First-principles data

At the PBEsol on rescaled r2SCAN geometries level, a suspended 1.08 nm diameter [100]-oriented nanowire of CoSi (P213, #198) (38 atoms per unit cell, composition Co19Si19, T = 300 K, transport along the wire axis) (remark: not checked against measurements; functionals differ widely on its moments) shows a G_ball of 3.32 G₀, a ballistic electrical conductance divided by cross-section area of 0.281 ×10¹⁵ S/m², a (G_bal/A)/(G_bal/A)_bulk of 3.72, a σ/σ_bulk (same constant τ) of 2.80 and a majority-spin ballistic conductance fraction G_maj/(G_maj + G_min) of 58 %. At the PBEsol + non-self-consistent spin-orbit coupling on rescaled r2SCAN geometries level, a suspended 0.56 nm diameter [111]-oriented nanowire of Ag (Fm-3m, #225) (10-atom repeat unit, axial transport at 300 K) (remark: not checked against measurements; partly reconstructed from the ideal cut) shows a ballistic conductance at E − E_F = -0.2 eV of 3.00 G₀, a ballistic conductance at E − E_F = -0.1 eV of 3.00 G₀, a ballistic conductance at E − E_F = +0.1 eV of 3.00 G₀ and a ballistic conductance at E − E_F = +0.2 eV of 2.89 G₀.